PBEsol run on InAl5N6 [P3m1], substitutional Ge on the Al site (site 1 of 5), 6.67% Ge doping finished: lattice constant a = 3.171 Å, lattice constant c = 15.68 Å, mean distance from the doped site to its 4 nearest neighbours = 1.901 Å, change in volume per atom = 1.222 %
PBE+D3(BJ) run on alpha-SnO [P4/nmm], sheet, 1 layer finished: cleavage energy = 0.5 J/m²